| Compound | Case | Theory | Remark | Vertical level above valence band of amorphous Si3N4 (charge +1 to 0) [eV] | Relaxation energy after the vertical transition (charge +1 to 0) [eV] | Vertical level above valence band of amorphous Si3N4 (charge 0 to +1) [eV] | Relaxation energy after the vertical transition (charge 0 to +1) [eV] | Mass-weighted displacement ΔQ between the charge states (+1/0) [amu^½ Å] |
|---|---|---|---|---|---|---|---|---|
| N vacancy in the near-interface region of a SiO2/Si3N4 heterostructure | interface 2, depth 5.0 Å into a-Si3N4, 3 silicon neighbors | HSE06 | one site in one model; a metastable level; this method missed its lab check; includes rebonding | 4.26 | 2.24 | 0.18 | 1.84 | 4.8 |